DFT results

- yttrium boride (YB) (space group R-3m): G₀W₀@r2SCAN lifetime of electrons at 2 eV by G0W0 2.98 fs, inelastic mean free path of electrons at 2 eV by G0W0 1.7 nm, inelastic mean free path of electrons at 5 eV by G0W0 0.7 nm, lifetime of holes at 2 eV by G0W0 3.0 fs, inelastic mean free path of holes at 2 eV by G0W0 1.2 nm
- ScCoGa3 (space group Pm-3m): G₀W₀@r2SCAN lifetime of electrons at 2 eV by G0W0 7.4 fs, inelastic mean free path of electrons at 2 eV by G0W0 1.83 nm, inelastic mean free path of electrons at 5 eV by G0W0 0.7 nm, lifetime of holes at 2 eV by G0W0 4.0 fs, inelastic mean free path of holes at 2 eV by G0W0 0.7 nm
- Nb-Mo compound NbMo3 (space group Fm-3m): G₀W₀@r2SCAN lifetime of electrons at 2 eV by G0W0 15.8 fs, inelastic mean free path of electrons at 2 eV by G0W0 7.5 nm, inelastic mean free path of electrons at 5 eV by G0W0 1.5 nm, lifetime of holes at 2 eV by G0W0 10.0 fs, inelastic mean free path of holes at 2 eV by G0W0 4.7 nm
- RuP (space group Pnma): G₀W₀@r2SCAN lifetime of electrons at 2 eV by G0W0 8.9 fs, inelastic mean free path of electrons at 2 eV by G0W0 2.7 nm, inelastic mean free path of electrons at 5 eV by G0W0 1.1 nm, lifetime of holes at 2 eV by G0W0 4.7 fs, inelastic mean free path of holes at 2 eV by G0W0 1.2 nm
- NSiTi3 (space group Cmcm): G₀W₀@r2SCAN lifetime of electrons at 2 eV by G0W0 5.5 fs, inelastic mean free path of electrons at 2 eV by G0W0 1.2 nm, inelastic mean free path of electrons at 5 eV by G0W0 0.3 nm, lifetime of holes at 2 eV by G0W0 5.5 fs, inelastic mean free path of holes at 2 eV by G0W0 1.4 nm
- scandium copper phosphide (Sc2Cu2P3) (space group R-3m): G₀W₀@r2SCAN lifetime of electrons at 2 eV by G0W0 15.5 fs, inelastic mean free path of electrons at 2 eV by G0W0 5.3 nm, inelastic mean free path of electrons at 5 eV by G0W0 1.5 nm, lifetime of holes at 2 eV by G0W0 5.5 fs, inelastic mean free path of holes at 2 eV by G0W0 1.5 nm
- Pd4Cu (space group I4/m), start: r²SCAN: G₀W₀@r2SCAN lifetime of electrons at 2 eV by G0W0 6.9 fs, inelastic mean free path of electrons at 2 eV by G0W0 9.0 nm, lifetime of holes at 2 eV by G0W0 1.7 fs, inelastic mean free path of holes at 2 eV by G0W0 0.4 nm, inelastic mean free path of electrons at 5 eV by G0W0 2.8 nm
- Ca-Au-Bi compound Ca3Au2Bi2 (space group Immm), start: r²SCAN: G₀W₀@r2SCAN lifetime of electrons at 2 eV by G0W0 6.2 fs, inelastic mean free path of electrons at 2 eV by G0W0 2.5 nm, lifetime of holes at 2 eV by G0W0 2.8 fs, inelastic mean free path of holes at 2 eV by G0W0 1.07 nm, inelastic mean free path of electrons at 5 eV by G0W0 0.6 nm
- AlC3Ta4 MAX phase: G₀W₀@r2SCAN lifetime of electrons at 2 eV by G0W0 8.4 fs, inelastic mean free path of electrons at 2 eV by G0W0 3.6 nm, inelastic mean free path of electrons at 5 eV by G0W0 0.7 nm, lifetime of holes at 2 eV by G0W0 13.5 fs, inelastic mean free path of holes at 2 eV by G0W0 4.8 nm
- Lu-Co-Al compound Lu2Co3Al (space group R-3m): G₀W₀@r2SCAN lifetime of electrons at 2 eV by G0W0 4.1 fs, inelastic mean free path of electrons at 2 eV by G0W0 1.1 nm, inelastic mean free path of electrons at 5 eV by G0W0 0.67 nm, lifetime of holes at 2 eV by G0W0 4.4 fs, inelastic mean free path of holes at 2 eV by G0W0 0.7 nm
- Hf2S (space group P63/mmc): G₀W₀@r2SCAN lifetime of electrons at 2 eV by G0W0 5.2 fs, inelastic mean free path of electrons at 2 eV by G0W0 2.5 nm, inelastic mean free path of electrons at 5 eV by G0W0 0.6 nm, lifetime of holes at 2 eV by G0W0 4.9 fs, inelastic mean free path of holes at 2 eV by G0W0 1.3 nm
- Ta-Ni-Al compound TaNi4Al3 (space group R-3m): G₀W₀@r2SCAN lifetime of electrons at 2 eV by G0W0 5.9 fs, inelastic mean free path of electrons at 2 eV by G0W0 2.4 nm, inelastic mean free path of electrons at 5 eV by G0W0 1.4 nm, lifetime of holes at 2 eV by G0W0 5.4 fs, inelastic mean free path of holes at 2 eV by G0W0 0.6 nm
- TaSi (space group Pnma): G₀W₀@r2SCAN lifetime of electrons at 2 eV by G0W0 6.8 fs, inelastic mean free path of electrons at 2 eV by G0W0 2.8 nm, inelastic mean free path of electrons at 5 eV by G0W0 0.9 nm, lifetime of holes at 2 eV by G0W0 9.0 fs, inelastic mean free path of holes at 2 eV by G0W0 4.0 nm
- rock-salt vanadium mononitride: G₀W₀@r2SCAN lifetime of electrons at 2 eV by G0W0 2.31 fs, inelastic mean free path of electrons at 2 eV by G0W0 0.5 nm, inelastic mean free path of electrons at 5 eV by G0W0 0.3 nm, lifetime of holes at 2 eV by G0W0 1.3 fs, inelastic mean free path of holes at 2 eV by G0W0 0.8 nm
- strontium zirconium nitride (SrZr3N4) (space group R-3m): G₀W₀@r2SCAN lifetime of electrons at 2 eV by G0W0 5.3 fs, inelastic mean free path of electrons at 2 eV by G0W0 3.4 nm, inelastic mean free path of electrons at 5 eV by G0W0 0.8 nm, lifetime of holes at 2 eV by G0W0 9.8 fs, inelastic mean free path of holes at 2 eV by G0W0 3.7 nm
- barium gallium silicide (Ba3Ga3Si) (space group Imm2), start: r²SCAN: G₀W₀@r2SCAN lifetime of electrons at 2 eV by G0W0 3.6 fs, inelastic mean free path of electrons at 2 eV by G0W0 1.5 nm, lifetime of holes at 2 eV by G0W0 2.3 fs, inelastic mean free path of holes at 2 eV by G0W0 0.7 nm, inelastic mean free path of electrons at 5 eV by G0W0 0.7 nm
- bismuth indium telluride (BiIn4Te3) (space group I4/mmm): G₀W₀@r2SCAN lifetime of electrons at 2 eV by G0W0 14.0 fs, inelastic mean free path of electrons at 2 eV by G0W0 10.4 nm, inelastic mean free path of electrons at 5 eV by G0W0 2.6 nm, lifetime of holes at 2 eV by G0W0 8.5 fs, inelastic mean free path of holes at 2 eV by G0W0 5.4 nm
- Mg3Ag2 (space group I4/mmm): G₀W₀@r2SCAN lifetime of electrons at 2 eV by G0W0 11.8 fs, inelastic mean free path of electrons at 2 eV by G0W0 12.9 nm, inelastic mean free path of electrons at 5 eV by G0W0 2.89 nm, lifetime of holes at 2 eV by G0W0 7.7 fs, inelastic mean free path of holes at 2 eV by G0W0 9.0 nm
- orthorhombic SnTi3: G₀W₀@r2SCAN lifetime of electrons at 2 eV by G0W0 3.8 fs, inelastic mean free path of electrons at 2 eV by G0W0 0.5 nm, inelastic mean free path of electrons at 5 eV by G0W0 0.3 nm, lifetime of holes at 2 eV by G0W0 3.4 fs, inelastic mean free path of holes at 2 eV by G0W0 0.5 nm
- YNi2B2C (space group I4/mmm): G₀W₀@r2SCAN lifetime of electrons at 2 eV by G0W0 7.0 fs, inelastic mean free path of electrons at 2 eV by G0W0 4.5 nm, inelastic mean free path of electrons at 5 eV by G0W0 1.4 nm, lifetime of holes at 2 eV by G0W0 6.5 fs, inelastic mean free path of holes at 2 eV by G0W0 1.24 nm
- B2 AlPd: G₀W₀@r2SCAN lifetime of electrons at 2 eV by G0W0 11.9 fs, inelastic mean free path of electrons at 2 eV by G0W0 11.3 nm, inelastic mean free path of electrons at 5 eV by G0W0 4.2 nm, lifetime of holes at 2 eV by G0W0 7.6 fs, inelastic mean free path of holes at 2 eV by G0W0 5.9 nm
- A15 PtTi3: G₀W₀@r2SCAN lifetime of electrons at 2 eV by G0W0 3.8 fs, inelastic mean free path of electrons at 2 eV by G0W0 1.0 nm, inelastic mean free path of electrons at 5 eV by G0W0 0.4 nm, lifetime of holes at 2 eV by G0W0 2.4 fs, inelastic mean free path of holes at 2 eV by G0W0 0.8 nm
- B2 CoAl (space group Pm-3m): G₀W₀@r2SCAN lifetime of electrons at 2 eV by G0W0 4.8 fs, inelastic mean free path of electrons at 2 eV by G0W0 4.3 nm, inelastic mean free path of electrons at 5 eV by G0W0 2.4 nm, lifetime of holes at 2 eV by G0W0 5.9 fs, inelastic mean free path of holes at 2 eV by G0W0 0.9 nm
- Sc-Au compound ScAu3 (space group Pmmn): G₀W₀@r2SCAN lifetime of electrons at 2 eV by G0W0 7.0 fs, inelastic mean free path of electrons at 2 eV by G0W0 1.3 nm, inelastic mean free path of electrons at 5 eV by G0W0 0.6 nm, lifetime of holes at 2 eV by G0W0 9.6 fs, inelastic mean free path of holes at 2 eV by G0W0 5.1 nm
- L12 Cu3Pd (space group Pm-3m): G₀W₀@r2SCAN lifetime of electrons at 2 eV by G0W0 14.2 fs, inelastic mean free path of electrons at 2 eV by G0W0 16.4 nm, inelastic mean free path of electrons at 5 eV by G0W0 2.8 nm, lifetime of holes at 2 eV by G0W0 5.2 fs, inelastic mean free path of holes at 2 eV by G0W0 1.06 nm
- Ti-Mo-Re compound TiMoRe2 (space group Fm-3m): G₀W₀@r2SCAN lifetime of electrons at 2 eV by G0W0 15.7 fs, inelastic mean free path of electrons at 2 eV by G0W0 6.7 nm, inelastic mean free path of electrons at 5 eV by G0W0 1.6 nm, lifetime of holes at 2 eV by G0W0 14.2 fs, inelastic mean free path of holes at 2 eV by G0W0 6.4 nm
- barium indium nitride (Ba4In2N) (space group I41/amd), start: r²SCAN: G₀W₀@r2SCAN lifetime of electrons at 2 eV by G0W0 5.3 fs, inelastic mean free path of electrons at 2 eV by G0W0 1.3 nm, lifetime of holes at 2 eV by G0W0 3.2 fs, inelastic mean free path of holes at 2 eV by G0W0 1.0 nm, inelastic mean free path of electrons at 5 eV by G0W0 0.3 nm
- CrB-type YSi (space group Cmcm): G₀W₀@r2SCAN lifetime of electrons at 2 eV by G0W0 6.4 fs, inelastic mean free path of electrons at 2 eV by G0W0 4.1 nm, inelastic mean free path of electrons at 5 eV by G0W0 0.9 nm, lifetime of holes at 2 eV by G0W0 7.7 fs, inelastic mean free path of holes at 2 eV by G0W0 1.9 nm
- Cr5Si (space group Cmmm): G₀W₀@r2SCAN lifetime of electrons at 2 eV by G0W0 3.6 fs, inelastic mean free path of electrons at 2 eV by G0W0 0.54 nm, inelastic mean free path of electrons at 5 eV by G0W0 0.7 nm, lifetime of holes at 2 eV by G0W0 8.3 fs, inelastic mean free path of holes at 2 eV by G0W0 1.3 nm
- titanium nitride (Ti4N) (space group C2/m), start: r²SCAN: G₀W₀@r2SCAN lifetime of electrons at 2 eV by G0W0 4.1 fs, inelastic mean free path of electrons at 2 eV by G0W0 1.2 nm, lifetime of holes at 2 eV by G0W0 2.3 fs, inelastic mean free path of holes at 2 eV by G0W0 0.63 nm, inelastic mean free path of electrons at 5 eV by G0W0 0.3 nm
- calcium yttrium selenide (Ca4YSe5) (space group I4/mmm): G₀W₀@r2SCAN lifetime of electrons at 2 eV by G0W0 4.0 fs, inelastic mean free path of electrons at 2 eV by G0W0 1.9 nm, inelastic mean free path of electrons at 5 eV by G0W0 0.93 nm
- half-Heusler MgPtSb (space group F-43m): G₀W₀@r2SCAN lifetime of electrons at 2 eV by G0W0 8.4 fs, inelastic mean free path of electrons at 2 eV by G0W0 5.7 nm, inelastic mean free path of electrons at 5 eV by G0W0 2.0 nm, lifetime of holes at 2 eV by G0W0 4.9 fs, inelastic mean free path of holes at 2 eV by G0W0 3.1 nm